Simulation summary

When Si–O bond cleavage in Si(GeH3)3-OH (a cluster model of SiGe) by HF together with H3O⁺ in aqueous solution (reactants plus 3 explicit H2O, preformed etchant complex conc. 1 M, associative mechanism) is calculated with LC-ωPBE-D3(BJ)/SMD//B3LYP-D4 (remark: this method missed its lab check), the Gibbs free energy of the reactant complex relative to the separated reactants at 25 °C is 17.5 kJ/mol, the G_rel of the Si–F bond-forming, H-transfer transition state TS1 (25 °C, zero at separated reactants) is 38.0 kJ/mol, the G(adduct intermediate) − G(separated reactants) at 25 °C is 35.0 kJ/mol and the ΔGPC relative to isolated reactants (T = 25 °C) is 7.2 kJ/mol.
When the aqueous In(OH)2(H2O)-PH2 + HF reaction (In–P cleavage, InP cluster model) (4 added explicit waters, c(etchant) = 1 mol/L, via initial addition of the new group to the metal) is calculated with PBE0-D3(BJ)/SMD//B3LYP-D4 (remark: this method missed its lab check; includes the metal's uptake of water; the metal may hold too few waters), the Gibbs free energy of the reactant complex relative to the separated reactants at 25 °C is -23.4 kJ/mol, the relative Gibbs free energy of transition state 1 (H transfer, 25 °C, separated reactants = 0) is 38.1 kJ/mol, the G(INT1) − G(separated reactants), intact bond, metal with no new group other than water, 25 °C is 15.0 kJ/mol, the free energy of the second transition state (formation of the In–F bond) relative to the isolated reactants at 25 °C is 40.3 kJ/mol, the second-intermediate free energy referenced to the free reactants (bond not yet broken, entering group other than water bonded to the metal, 25 °C) is 5.7 kJ/mol and the relative Gibbs energy of TS3 (In-P scission, 25 °C, separated reactants = 0) is 15.1 kJ/mol.
We ran r²SCAN-D4/SMD//B3LYP-D4 on the aqueous-phase scission of the Si-C linkage by H3PO4 in the Si(OH)F2-CH3 cluster representing a low-κ SiCOH dielectric (explicit solvation by 3 further H2O, 1 mol dm⁻³ etchant, by an associative mechanism) (remark: this method missed its lab check) and found that its Gibbs free energy of the reactant complex relative to the separated reactants at 25 °C is 11.7 kJ/mol, its Gibbs free energy of the first transition state (Si-O bond formation) relative to the separated reactants at 25 °C is 42.1 kJ/mol, its G(adduct intermediate) − G(separated reactants) at 25 °C is 34.6 kJ/mol, its Gibbs energy at 25 °C of the second activated complex (Si–C bond scission and 2 hydrogen transfers) taking the separated reactants as zero is 145.2 kJ/mol and its ΔGPC relative to isolated reactants (T = 25 °C) is -57.7 kJ/mol.
When the H2O2-induced oxidation in water of the Si–Ge linkage in a SiH2(GeH3)–GeH3 cluster representing SiGe (single-step oxidation, etchant concentration 1 mol L⁻¹, no added explicit H2O) is calculated with DLPNO-CCSD(T)/CBS//B3LYP-D4 plus ωB97M-V/SMD solvation (remark: this method missed its lab check), the Gibbs free energy of the reactant complex relative to the separated reactants at 25 °C is 26.1 kJ/mol, the Gibbs energy at 25 °C of the activated complex (forming Si···O and Ge···O, breaking Si···Ge and O···O) minus that of the isolated reactants is 173.7 kJ/mol and the ΔGPC relative to isolated reactants (T = 25 °C) is -415.9 kJ/mol.
We ran LC-ωPBE-D3(BJ)/SMD//B3LYP-D4 on the aqueous reaction of H3PO4 with SiF3–N(SiH3)2 (a molecular model of silicon nitride) to cleave the Si–N linkage (explicit solvation by 4 further H2O, 1 mol dm⁻³ etchant, by an associative mechanism) (remark: this method missed its lab check) and found that its Gibbs free energy of the reactant complex relative to the separated reactants at 25 °C is 24.5 kJ/mol, its Gibbs free energy of the first transition state (Si-O bond formation) relative to the separated reactants at 25 °C is 26.2 kJ/mol, its ΔG of the first intermediate (adduct) vs. separated reactants at 25 °C is -3.3 kJ/mol, its relative Gibbs energy of TS2 (hydrogen transfer, 25 °C, separated reactants as zero) is 26.6 kJ/mol, its Gibbs free energy of the second intermediate (adduct) relative to the separated reactants at 25 °C is 12.7 kJ/mol and its relative Gibbs energy of TS3 (Si-N scission, 25 °C, separated reactants = 0) is 19.2 kJ/mol.
We ran ωB97M-V/C-PCM//B3LYP-D4 on NH4⁺-assisted cleavage by F⁻ of the Si–Ge bond in a Si(OH)3-GeH3 cluster representing SiGe in water (reactants plus 3 explicit H2O, preformed etchant complex conc. 1 M, associative mechanism) (remark: this method missed its lab check) and found that its Gibbs free energy of the reactant complex relative to the separated reactants at 25 °C is 8.7 kJ/mol, its Gibbs free energy of the first transition state (Si-F bond formation) relative to the separated reactants at 25 °C is 34.7 kJ/mol, its ΔG of the first intermediate (adduct) vs. separated reactants at 25 °C is 21.0 kJ/mol, its Gibbs energy at 25 °C of the second transition state, where the silicon–germanium bond breaks, referenced to infinitely separated reactants is 31.2 kJ/mol, its relative Gibbs energy ΔG of INT2 (bond cleaved, incoming group bound to the central atom, 25 °C, separated reactants as zero) is 2.9 kJ/mol and its Gibbs free energy change at 25 °C from the isolated reactants to the third transition state (transfer of hydrogen) is 16.1 kJ/mol.
We ran ωB97M-V/SMD//B3LYP-D4 on In–N bond cleavage in In(NH2)2(NH3)-NHIn(NH2)2(NH3) (a cluster model of InN) by HF together with H3O⁺ in aqueous solution (via initial addition of the incoming ligand to the metal, 1 M etchant as a preformed complex, 3 added explicit waters) (remark: this method missed its lab check; includes the metal's uptake of water; the metal may hold too few waters; forms with a further bridge, which can be much lower, were left out) and found that its Gibbs free energy of the reactant complex relative to the separated reactants at 25 °C is -410.6 kJ/mol, its Gibbs free energy of the first transition state (In-F bond formation) relative to the separated reactants at 25 °C is -378.6 kJ/mol, its ΔG(INT) relative to isolated reactants (bond unbroken, new metal-bound group other than H₂O, T = 25 °C) is -431.6 kJ/mol, its Gibbs energy at 25 °C of the second transition state, where the indium–nitrogen bond breaks, referenced to infinitely separated reactants is -346.0 kJ/mol and its ΔGPC relative to isolated reactants (T = 25 °C) is -425.3 kJ/mol.
We ran ωB97M-V/C-PCM//B3LYP-D4 on water attack on B(OH)2–OSi(OH)3 with B–O bond rupture in the aqueous phase (molecular model of borosilicate glass) (+2 explicit H2O, pure H2O, associative) (remark: this method missed its lab check) and found that its Gibbs free energy of the reactant complex relative to the separated reactants at 25 °C is 11.0 kJ/mol, its Gibbs free energy of the first transition state (B-O bond formation) relative to the separated reactants at 25 °C is 39.2 kJ/mol, its ΔG of the first intermediate (adduct) vs. separated reactants at 25 °C is 42.1 kJ/mol, its relative Gibbs energy of TS2 (3 H transfers, 25 °C, separated reactants = 0) is 78.9 kJ/mol, its Gibbs free energy of the second intermediate (adduct) relative to the separated reactants at 25 °C is 58.8 kJ/mol and its Int3 adduct free energy vs. free reactants (25 °C) is 85.3 kJ/mol.
We ran ωB97M-V/C-PCM//B3LYP-D4 on aqueous-phase Si–O bond cleavage by H2O in a Si(CH3)2(OH)-OH cluster model of low-k organosilicate glass (+3 explicit H2O, pure H2O, associative) (remark: this method missed its lab check) and found that its Gibbs free energy of the reactant complex relative to the separated reactants at 25 °C is 9.6 kJ/mol, its ΔG‡(TS1) relative to separated reactants (Si–O formation + 3 H transfers, 25 °C) is 139.1 kJ/mol, its ΔG of the first intermediate (adduct) vs. separated reactants at 25 °C is 118.0 kJ/mol, its Gibbs free energy of the second intermediate (adduct) relative to the separated reactants at 25 °C is 141.1 kJ/mol, its Int3 adduct free energy vs. free reactants (25 °C) is 119.2 kJ/mol and its ΔG(TS4) relative to reactants at infinite separation, Si-O breaks, 3 H transfers, 25 °C is 138.3 kJ/mol.
We ran ωB97M-V/C-PCM//B3LYP-D4 on the Br2-induced oxidation in water of the Zn–Te linkage in a Zn(OH)(H2O)2–TeH cluster representing ZnTe (explicit solvation by 3 extra waters, 1 molar etchant, oxidation in more than one elementary step) (remark: this method missed its lab check; includes the metal's uptake of water; the metal may hold too few waters) and found that its Gibbs free energy of the reactant complex relative to the separated reactants at 25 °C is -3.4 kJ/mol, its Gibbs free energy of the first transition state (Te-Br bond formation) relative to the separated reactants at 25 °C is 0.6 kJ/mol, its G(INT1) − G(separated reactants), intact bond, metal with no new group other than water, 25 °C is -84.1 kJ/mol, its Gibbs energy of the second intermediate relative to the separated reactants, with the bond intact and no new group other than water on the metal after the oxidant has split, 25 °C is -112.3 kJ/mol and its Gibbs energy of the third intermediate relative to the separated reactants (with the bond whole and no new group other than water on the metal after the oxidant has split, 25 °C) is -164.2 kJ/mol.
When the aqueous reaction of water with the SiCN model cluster Si(CH3)2(NH2)-NHSiH3 that breaks the Si–N bond (+3 explicit H2O, pure H2O, associative) is calculated with ωB97M-V/C-PCM//B3LYP-D4 (remark: this method missed its lab check), the Gibbs free energy of the reactant complex relative to the separated reactants at 25 °C is 23.7 kJ/mol, the G(adduct intermediate) − G(separated reactants) at 25 °C is 13.1 kJ/mol, the ΔG(separated reactants → TS2) for Si–N bond cleavage with 2 transfers of H at 25 °C is 54.4 kJ/mol and the ΔGPC relative to isolated reactants (T = 25 °C) is -12.4 kJ/mol.
We ran ωB97M-V/SMD//B3LYP-D4 on the aqueous reaction of water with the SiO2 model cluster Si(OH)3-OSi(OH)3 that breaks the Si–O bond (+6 explicit H2O, pure H2O, associative) (remark: this method missed its lab check) and found that its Gibbs free energy of the reactant complex relative to the separated reactants at 25 °C is -10.3 kJ/mol, its ΔG of the first intermediate (adduct) vs. separated reactants at 25 °C is 40.1 kJ/mol, its Gibbs free energy of the second intermediate (adduct) relative to the separated reactants at 25 °C is 66.4 kJ/mol, its Int3 adduct free energy vs. free reactants (25 °C) is 60.0 kJ/mol and its ΔGPC relative to isolated reactants (T = 25 °C) is 12.6 kJ/mol.
When the aqueous cleavage of the Si-C bond of SiF3-C2H5 (a cluster model of a low-k film, as made or after a plasma) by HF2⁻ (3 further explicit waters, etchant at 1 mol/L, associative path) is calculated with PBE0-D3(BJ)/SMD//B3LYP-D4 (remark: this method missed its lab check), the Gibbs free energy of the reactant complex relative to the separated reactants at 25 °C is 29.2 kJ/mol, the Gibbs free energy of the first transition state (Si-F bond formation) relative to the separated reactants at 25 °C is 38.9 kJ/mol, the ΔG of the first intermediate (adduct) vs. separated reactants at 25 °C is 12.0 kJ/mol, the free energy of the Si–F bond-forming/H-transfer transition state TS2 at 25 °C relative to the reactants at infinite separation is 50.0 kJ/mol, the Gibbs free energy of the second intermediate (adduct) relative to the separated reactants at 25 °C is 49.1 kJ/mol and the ΔG of TS3 relative to separated reactants (Si–C bond breaking, H transfer, 25 °C) is 120.8 kJ/mol.
When Si–Si acid hydrolysis of SiHF2-SiH3 (silicon cluster model, aqueous, with H3O⁺) (explicit solvation by 3 further H2O, 1 mol dm⁻³ etchant, by an associative mechanism) is calculated with ωB97M-V/C-PCM//B3LYP-D4 (remark: this method missed its lab check; probably too high, as the hydronium must stay beside the bond), the Gibbs free energy of the reactant complex relative to the separated reactants at 25 °C is 40.2 kJ/mol, the G_rel of the Si–O bond-forming, H-transfer transition state TS1 (25 °C, zero at separated reactants) is 127.6 kJ/mol, the G(adduct intermediate) − G(separated reactants) at 25 °C is 95.7 kJ/mol, the Gibbs energy ΔG of the second TS (silicon–silicon bond cleavage and hydrogen transfer) relative to the separate reactants at 25 °C is 182.1 kJ/mol and the ΔGPC relative to isolated reactants (T = 25 °C) is -65.4 kJ/mol.
We ran ωB97M-V/SMD//B3LYP-D4 on the aqueous WO2(OH)-OWO2OH + HCl reaction (W–O cleavage, WO3 cluster model) (via initial addition of the incoming ligand to the metal, 1 M etchant as a preformed complex, 3 added explicit waters) (remark: this method missed its lab check; includes the metal's uptake of water; the metal may hold too few waters; forms with a further bridge, which can be much lower, were left out) and found that its Gibbs free energy of the reactant complex relative to the separated reactants at 25 °C is -32.4 kJ/mol, its ΔG(INT) relative to isolated reactants (bond unbroken, new metal-bound group other than H₂O, T = 25 °C) is -53.5 kJ/mol, its Gibbs energy at 25 °C of the second transition state, where the tungsten–oxygen bond breaks, referenced to infinitely separated reactants is -6.8 kJ/mol and its ΔGPC relative to isolated reactants (T = 25 °C) is -22.6 kJ/mol.
When the aqueous cleavage of the Si-Ge bond of SiH2(GeH3)-GeH3 (a cluster model of SiGe) by F⁻ (2 further explicit waters, etchant at 1 mol/L, associative path) is calculated with ωB97M-V/SMD//B3LYP-D4 (remark: this method missed its lab check), the Gibbs free energy of the reactant complex relative to the separated reactants at 25 °C is 34.0 kJ/mol, the Gibbs free energy of the first transition state (Si-F bond formation) relative to the separated reactants at 25 °C is 54.5 kJ/mol, the ΔG of the first intermediate (adduct) vs. separated reactants at 25 °C is 27.7 kJ/mol, the relative Gibbs energy ΔG of INT2 (bond cleaved, incoming group bound to the central atom, 25 °C, separated reactants as zero) is 51.0 kJ/mol, the Gibbs free energy of intermediate 3 (bond cleaved, new group on the central atom) relative to the separated reactants at 25 °C is 50.5 kJ/mol and the ΔG_TS4 relative to the sum of the isolated reactants (H transfer, T = 25 °C) is 63.2 kJ/mol.
When F⁻ attack on a Zr(OH)3-OZr(OH)3 cluster representing ZrO2 with Zr–O bond rupture in aqueous medium (no added explicit waters, c(etchant) = 1 mol dm⁻³, path starting with coordination of the new group to the metal) is calculated with ωB97M-V/SMD//B3LYP-D4 (remark: this method missed its lab check; includes the metal's uptake of water; the metal may hold too few waters; with so few waters the separated reactants lie too high, so the etchant seems too reactive; forms with a further bridge, which can be much lower, were left out), the Gibbs free energy of the reactant complex relative to the separated reactants at 25 °C is -44.4 kJ/mol, the Gibbs free energy of the first transition state (Zr-F bond formation) relative to the separated reactants at 25 °C is -27.4 kJ/mol, the ΔG(INT) relative to isolated reactants (bond unbroken, new metal-bound group other than H₂O, T = 25 °C) is -99.9 kJ/mol, the Gibbs energy at 25 °C of the second transition state, where the zirconium–oxygen bond breaks, referenced to infinitely separated reactants is -3.5 kJ/mol and the ΔGPC relative to isolated reactants (T = 25 °C) is -5.6 kJ/mol.
When the aqueous cleavage of the Al-O bond of Al(OH)2(H2O)-OSi(OH)3 (a cluster model of a silicate of Al) by two HF (via initial addition of the incoming ligand to the metal, 1 M etchant as a preformed complex, 3 added explicit waters) is calculated with PBE0-D3(BJ)/SMD//B3LYP-D4 (remark: this method missed its lab check; includes the metal's uptake of water; the metal may hold too few waters; forms with a further bridge, which can be much lower, were left out), the Gibbs free energy of the reactant complex relative to the separated reactants at 25 °C is -30.3 kJ/mol.
We ran LC-ωPBE-D3(BJ)/SMD//B3LYP-D4 on the aqueous Ge(OH)3-OSiH3 + H3PO4 reaction (Ge–O cleavage, SiGe oxide cluster model) (no further explicit solvent waters, etchant at 1 M, associative pathway) (remark: this method missed its lab check) and found that its Gibbs free energy of the reactant complex relative to the separated reactants at 25 °C is 14.3 kJ/mol, its G_rel of the Ge–O bond-forming, H-transfer transition state TS1 (25 °C, zero at separated reactants) is 45.1 kJ/mol, its G(adduct intermediate) − G(separated reactants) at 25 °C is 33.1 kJ/mol, its Gibbs energy at 25 °C of the second transition state, where the germanium–oxygen bond breaks, referenced to infinitely separated reactants is 38.0 kJ/mol and its ΔGPC relative to isolated reactants (T = 25 °C) is 17.0 kJ/mol.
When Si(GeH3)2(OH)-GeH3 Si-Ge bond oxidation by peracetic acid (PAA) with HF in water, cluster model of SiGe (3 extra explicit H2O, preassociated etchant at 1 mol/L, multistep oxidation) is calculated with ωB97M-V/SMD//B3LYP-D4 (remark: this method missed its lab check), the Gibbs free energy of the reactant complex relative to the separated reactants at 25 °C is 16.6 kJ/mol, the G_rel of the Si–O bond-forming, H-transfer transition state TS1 (25 °C, zero at separated reactants) is 76.1 kJ/mol, the G(adduct intermediate) − G(separated reactants) at 25 °C is 73.7 kJ/mol, the Gibbs energy of the second transition state relative to the separated reactants, Ge-O forms, Si-Ge breaks, O-O breaks and 2 H transfers, 25 °C is 85.2 kJ/mol and the ΔGPC relative to isolated reactants (T = 25 °C) is -434.2 kJ/mol.
When the aqueous cleavage of the Ta-O bond of TaO(OH)2-OTaO(OH)2 (a cluster model of Ta2O5) by NH2OH (by its O) (3 further explicit waters, etchant at 1 mol/L, a path on which the metal first binds the new group) is calculated with ωB97M-V/SMD//B3LYP-D4 (remark: this method missed its lab check; includes the metal's uptake of water; the metal may hold too few waters; forms with a further bridge, which can be much lower, were left out), the Gibbs free energy of the reactant complex relative to the separated reactants at 25 °C is -74.9 kJ/mol, the G_rel of the Ta–O bond-forming, H-transfer transition state TS1 (25 °C, zero at separated reactants) is -68.4 kJ/mol, the ΔG of the first intermediate (bond unbroken, new non-aqua ligand on the metal) vs. separated reactants at 25 °C is -112.2 kJ/mol, the relative Gibbs energy of TS2 (hydrogen transfer, 25 °C, separated reactants as zero) is -75.4 kJ/mol, the second-intermediate free energy referenced to the free reactants (bond not yet broken, entering group other than water bonded to the metal, 25 °C) is -87.6 kJ/mol and the relative Gibbs energy of TS3 (Ta-O scission, 25 °C, separated reactants = 0) is -49.1 kJ/mol.
We ran LC-ωPBE-D3(BJ)/SMD//B3LYP-D4 on the Si-C bond-breaking step in wet etching of low-k OSG (modeled by the Si(OH)3-CH3 cluster) by aqueous F⁻ (no further explicit solvent waters, etchant at 1 M, associative pathway) (remark: this method missed its lab check; with so few waters the separated reactants lie too high, so the etchant seems too reactive) and found that its Gibbs free energy of the reactant complex relative to the separated reactants at 25 °C is -31.1 kJ/mol, its Gibbs free energy of the first transition state (Si-F bond formation) relative to the separated reactants at 25 °C is 1.5 kJ/mol, its G(adduct intermediate) − G(separated reactants) at 25 °C is -15.9 kJ/mol, its Gibbs free energy of TS2 (Si–C bond cleavage with H transfer) relative to the separated reactants at 25 °C is 97.9 kJ/mol and its ΔGPC relative to isolated reactants (T = 25 °C) is -104.6 kJ/mol.
When H3O⁺-mediated In–As bond hydrolysis in In(OH)2(H2O)–AsH2 (InAs cluster model) in aqueous solution (hydrolysis reaction, 2 additional explicit waters, etchant concentration 1 mol/L) is calculated with PBE0-D3(BJ)/SMD//B3LYP-D4 (remark: this method missed its lab check; includes the metal's uptake of water; the metal may hold too few waters), the Gibbs free energy of the reactant complex relative to the separated reactants at 25 °C is -50.2 kJ/mol, the ΔG‡(TS1) vs. separated reactants, 3 H transfers, 25 °C is 36.3 kJ/mol, the G_rel of the intermediate (bond retained, no new ligand but H₂O on the metal, T = 25 °C, isolated reactants as zero) is 0.5 kJ/mol, the Gibbs energy at 25 °C of the second transition state, where the indium–arsenic bond breaks, referenced to infinitely separated reactants is 26.4 kJ/mol and the ΔGPC relative to isolated reactants (T = 25 °C) is 14.7 kJ/mol.
When Ge-O bond breaking by aqueous H2O2 in the GeF3-OSi(OH)3 cluster model of Ge silicate without splitting the etchant's O-O bond (explicit solvation by 3 further H2O, 1 mol dm⁻³ etchant, by an associative mechanism) is calculated with PBE0-D3(BJ)/SMD//B3LYP-D4 (remark: this method missed its lab check), the Gibbs free energy of the reactant complex relative to the separated reactants at 25 °C is 13.3 kJ/mol, the ΔG of the first intermediate (adduct) vs. separated reactants at 25 °C is -23.0 kJ/mol, the free energy of the second transition state (formation of the Ge–O bond) relative to the isolated reactants at 25 °C is -3.8 kJ/mol, the Gibbs free energy of the second intermediate (adduct) relative to the separated reactants at 25 °C is -27.1 kJ/mol, the Gibbs free energy change at 25 °C from the separated reactants to the third transition state (2 H transfers) is -5.3 kJ/mol and the Int3 adduct free energy vs. free reactants (25 °C) is -14.5 kJ/mol.